Computed values

compound & space group & case & method & remark & result \\
\hline
Cl1 Cs1 H1 K1 & P4mm & - & DFT-PBEsol & - & V/N 32.9 Å^3/atom \\
Co2 P1 & Fm-3m & ε_biax = +2.25% in the (001) plane, all other strains zero & DFT-PBEsol & - & lowest optical-branch frequency at the BZ center (negative for an imaginary mode) 275.7 cm-1 \\
Al3 Ga1 In2 S9 & - & 2D slab & DFT-PBE & doubtful & valence band maximum below the vacuum level 7.29 eV \\
L12 TiCo3 & Pm-3m & at 16 GPa & PW91 & doubtful & total magnetic moment per atom 0.10 μB/atom \\